Computed values

RPBE run on indium monophosphide (space group F-43m, #216), uniaxial strain ⊥ (111), zero transverse strain finished: true axial stress σt under 1.2% tensile strain = 1.25 GPa, true axial stress σt under 3% tensile strain = 3.02 GPa, true axial stress σt under 6% tensile strain = 5.56 GPa, true axial stress σt under 9% tensile strain = 7.53 GPa, true axial stress σt under 12% tensile strain = 8.75 GPa, true axial stress σt under 14.2% tensile strain = 9.02 GPa
harmonic transition-state theory on optB88-vdW//rev-vdW-DF2 run on CH3N(C)CHCHN(CH2)CH2* → CH2N(CH2)CHCH* + CH3NC* on Ni-terminated δ-Ni2Si(100) (b < a < c) (remark: the same calculation in rev-vdW-DF2 missed its lab check on barriers) finished: log10(kf/s⁻¹) at 200 °C = 1.1, log10(kf/s⁻¹) at 300 °C = 3.2, log10(kf/s⁻¹) at 400 °C = 4.7, log10 kb (s⁻¹ per site, unit coverages) at 300 °C = -1.3